| crystal | symmetry | case | functional | result |
|---|---|---|---|---|
| Cu$_4$Ba$_2$SrCaBi$_4$ | C2/m | - | SevenNet-0 (machine-learned potential) | shear modulus (VRH average) 14.29 GPa; E$_{VRH}$ 38.10 GPa; isotropic Poisson ratio (VRH) 0.333; longitudinal sound speed in the polycrystalline material 2.831 km/s; polycrystalline transverse sound velocity 1.416 km/s; Debye temperature from elastic constants 153.9 K |
| P$_2$Se$_3$ | P$\bar{3}$m1 | in the As$_2$Se$_3$ lattice | PBEsol+D3(BJ) | shear modulus (VRH average) 18.10 GPa; E$_{VRH}$ 44.38 GPa; c$_{11}$ 104.4 GPa; c$_{12}$ 19.47 GPa; c$_{13}$ 7.99 GPa; c$_{33}$ 23.91 GPa |
| TiAlBr$_6$ | R$\bar{3}$ | - | PET-OMat-S (machine-learned potential) | shear modulus (VRH average) 21.97 GPa; E$_{VRH}$ 51.75 GPa; c$_{11}$ 48.23 GPa; c$_{12}$ 5.92 GPa; c$_{13}$ 18.37 GPa; c$_{33}$ 67.97 GPa |
| Be$_2$Cl$_3$I | Cm | - | MACE-MPA-0+D3(BJ) (machine-learned potential) | shear modulus (VRH average) 4.04 GPa; E$_{VRH}$ 10.60 GPa; isotropic Poisson ratio (VRH) 0.311 |